Task: estimate the DFT (r2SCAN) result for the tetragonal AlGaK$_2$Se$_4$ (100) surface (space group I$\bar{4}$2m).
Answer: surface formation energy 0.25 J/m^2

Task: estimate the DFT (r2SCAN) result for the cubic Al$_2$CuLi (331) surface (space group Fm$\bar{3}$m).
Answer: surface formation energy 0.82 J/m^2

Task: estimate the r²SCAN+rVV10 result for the MgAl₂CS₂ (112̄1) surface (space group P3̄m1).
Answer: surface formation energy 0.25 J/m^2

Q: What does DFT (r2SCAN) give for the (10-11) surface of Zr2W3Os (space group R-3m)?
A: The surface formation energy is 3.06 J/m^2.

Task: estimate the r²SCAN+rVV10 result for the (100) surface of Cs2SrF4 (space group I4/mmm).
Answer: surface formation energy 0.35 J/m^2

Q: What does DFT (r2SCAN) give for the (1-10) surface of La8AuGaAl6O24 (space group P-1)?
A: The surface formation energy is 1.28 J/m^2.

Q: What does DFT (r2SCAN) give for the eta-phase Co$_3$W$_3$C (110) surface?
A: The surface formation energy is 3.03 J/m^2.

Task: estimate the r²SCAN+rVV10 result for the tetragonal Cu$_3$PTe$_4$ (102) surface (space group I$\bar{4}$2m).
Answer: surface formation energy 0.45 J/m^2

Q: What does r²SCAN+rVV10 give for the (100) surface of ErScNi (space group Pm) (no spin)?
A: The surface formation energy is 1.52 J/m^2.

Q: What does r²SCAN+U give for the cubic Ta$_2$Pt$_2$Cu$_3$O$_{12}$ (111) surface (space group Pn$\bar{3}$) (remark: may be polar)?
A: The surface formation energy is 1.83 J/m^2.

Task: estimate the DFT (r2SCAN) result for the rhombohedral BeSe (11$\bar{2}$0) surface (space group R3m).
Answer: surface formation energy 0.51 J/m^2

Q: What does DFT (r2SCAN) give for the (102) surface of HgBeSe2 (space group I-42d)?
A: The surface formation energy is 0.32 J/m^2.

Task: estimate the DFT (r2SCAN) result for the triclinic PbK$_2$OTe (01$\bar{1}$) surface (space group P$\bar{1}$).
Answer: surface formation energy 0.14 J/m^2

Q: What does DFT (r2SCAN) give for the monoclinic Sn$_2$Hf$_3$O$_8$ (100) surface (space group P2$_1$/c)?
A: The surface formation energy is 0.11 J/m^2.

Task: estimate the DFT (r2SCAN) result for the rhombohedral Sn$_4$LiSe$_8$ (02$\bar{2}$1) surface (space group R$\bar{3}$m).
Answer: surface formation energy 0.31 J/m^2

Q: What does r²SCAN+rVV10 give for the orthorhombic CdMg$_3$S$_4$ (100) surface (space group Cmmm)?
A: The surface formation energy is 0.61 J/m^2.